Calculated properties

| crystal | symmetry | theory | maximum sphere-projected spin moment [μB] |
|---|---|---|---|
| ScTiIn2 | P4/mmm | r²SCAN | 1.46 |